C9H6O2 in P-1, #2 | HSE06 | calculated minimum direct energy gap: 3.64 eV | calculated fundamental gap including spin–orbit effects: 3.58 eV
Cu1 Fe1 O6 Pb2 Sr2 in Pnc2, #30 | r²SCAN+U | electron effective mass along c: 0.91 mₑ | electron effective mass along the b axis: 0.93 mₑ | electron effective mass along [100]: 24 mₑ
Co1 Ga1 La3 S7 in P63, #173 | r²SCAN | hole effective mass in the ab plane: 9.2 mₑ | m_h* (∥ c): 1.8 mₑ
F5 Mg1 Mn1 in P21/c, #14 | r²SCAN+U | hull distance: 35 meV per atom | density ρ: 3.40 g cm⁻³
Fe2VAl in P4/mmm | r²SCAN | distance between the nearest iron and vanadium atoms: 2.42 angstrom | distance between the nearest iron and aluminum atoms: 2.49 angstrom
Br1 Cs1 I1 In1 in Pm, #6 | r²SCAN+rVV10 | electron effective mass along a direction 8° from [100]: 0.41 mₑ | electron effective mass along the b axis: 0.75 mₑ | electron effective mass m_e* at 8° from the (001) normal: 1.0 mₑ
B1 Cd1 F10 Ta1 in P21/c, #14 | r²SCAN+SOC | spin splitting of the valence band: 0.00 meV | coefficient α of the SOC-induced valence-band spin splitting: 0.00 eV Å | energy separation of the spin-split conduction bands: 0.00 meV | coefficient α of the linear-in-k spin splitting in the conduction band: 0.00 eV Å
As6 Fe1 Ir1 in C2/m, #12 | r²SCAN | average QTAIM charge of Fe: 0.41 e | average QTAIM charge of Ir: -0.28 e | average QTAIM charge of As: -0.02 e
Bi1 In3 Te2 in I4/mmm, #139 | r²SCAN+rVV10 | R(450 nm): 61 % | R(550 nm): 56 % | R(633 nm): 61 % | R(650 nm): 62 %
La1 Ni4 P3 in P4/mmm, #123 | r²SCAN | elastic stiffness C11: 228 GPa | elastic stiffness C12: 91.9 GPa | elastic stiffness C13: 110 GPa | elastic stiffness C33: 146 GPa | elastic stiffness C44: 33.1 GPa | elastic stiffness C66: 29.3 GPa
La4Ni2Ga5 in P2/m | r²SCAN | absorption cross section per unit volume of a small sphere in water from 400 to 700 nm: 17 μm²/μm³ | absorption cross section per unit volume of a small sphere in water from 700 to 1350 nm: 5.4 μm²/μm³
Ge2 Pt3 Sr1 in P6/mmm, #191 | r²SCAN | cell volume per atom: 18.7 Å3/atom